DFT-PBEsol gives F6InMnV (P312) an atomic volume of 16.4 A^3/atom. SevenNet-l3i5 (machine-learned potential) gives AlMg2Zn (P63/mmc) a single-crystal elastic constant C44 of 10.23 GPa, a Poisson's ratio from the Hill-averaged bulk and shear moduli of 0.405, a vL (polycrystal) of 4.222 km/s, a speed of sound (shear waves, polycrystal) of 1.684 km/s and a Debye temperature derived from elastic moduli of 212.1 K. SOGGA gives AuBaGa2 (Cmcm) a calculated band gap of 0.00 eV. DFT-r2SCAN gives PdPt3Ge8 (Pm-3m) an atomic volume of 18.2 A^3/atom. DFT-HSE06 predicts that La6Co2Ni (P-31m) has a calculated band gap of 0.00 eV. DFT-r2SCAN gives CuPt-ordered AsIn2Sb (R3m) a ΔEf of -0.29 eV/atom. MN12-SX gives BrI3Pb2 (P-3m1) (fixed Ba2I3Br cell) a calculated lowest direct bandgap of 2.292 eV. DFT-HSE06 predicts that Ag2As2BaCa (P-3m1) has a calculated band gap of 0.53 eV. DFT-r2SCAN predicts that Rb2NaBi (P63/mmc) (on the lattice of K2NaBi) has a bulk modulus K of 19 GPa. DFT-PBEsol gives Pb5S2SeTe2 (I4mm) (remark: doubtful: the cells may differ in a second way, such as a distortion that only some of them made, so their differences needn't come from the stated change) a calculated band gap of 0.41 eV. DFT-HSE06 gives CuGa2NiPd4 (P4/mmm) a calculated band gap of 0.00 eV. DFT-PBEsol gives Bi2GeSe2Te2 (R-3m) (under 2 GPa) an atomic volume of 26.4 A^3/atom.